{"formula": "Ta4AlSi", "sg": "I422", "xc": "r2SCAN", "V/N [Å³/atom]": 16.5}
{"formula": "ZrTaAu8", "sg": "Cmmm", "xc": "r2SCAN", "V/N [Å³/atom]": 18.0}